r2SCAN meta-GGA predicts that monoclinic ThFeMnCaO₆ (P2₁, monoclinic) has a net spin moment of 0.00 Bohr magnetons per atom.
r2SCAN meta-GGA gives monoclinic TiGeO₄ (P2₁/c, monoclinic) a net spin moment of 0.00 Bohr magnetons per atom.
r2SCAN+rVV10 predicts that AgSn4As3 (P-43m) has a net spin moment of 0.00 Bohr magnetons per atom.
r2SCAN+rVV10 predicts that orthorhombic SrCaMoO₅ (strontium calcium molybdenum oxide) (P2₁2₁2₁, orthorhombic) has a net spin moment of 0.00 Bohr magnetons per atom.
r2SCAN meta-GGA gives hexagonal ScNi₄Si₃ (scandium nickel silicide) (P6₃/mmc, hexagonal) a net spin moment of 0.00 Bohr magnetons per atom.
r2SCAN meta-GGA gives rhombohedral Sc₃N (scandium nitride) (R3̄, rhombohedral) a net spin moment of 0.00 Bohr magnetons per atom.
r2SCAN+rVV10 predicts that Ti3S4F (P-3c1) (remark: the magnetic order is undecided) has a net spin moment of 0.00 Bohr magnetons per atom.
r2SCAN+rVV10 gives GeSeS3 (Cmcm) a net spin moment of 0.00 Bohr magnetons per atom.
r2SCAN meta-GGA gives orthorhombic Co-Ga-Al compound CoGaAl (Imma, orthorhombic) a net spin moment of 0.00 Bohr magnetons per atom.
r2SCAN meta-GGA predicts that tetragonal V-Co-Pd compound VCoPd (I4mm, tetragonal) has a net spin moment of 0.18 Bohr magnetons per atom.
r2SCAN+U predicts that NiAl2O3(O2) (P21/c) has a net spin moment of 0.00 Bohr magnetons per atom.
r2SCAN+rVV10 predicts that monoclinic RuSiO₆ (Cm, monoclinic) (remark: the magnetic order is undecided) has a net spin moment of 0.06 Bohr magnetons per atom.